| Crystal | Space group | Theory | States at the Fermi level [per eV per atom] |
|---|---|---|---|
| Y2Sc3Ga4 | #14 | r2SCAN | 0.53 |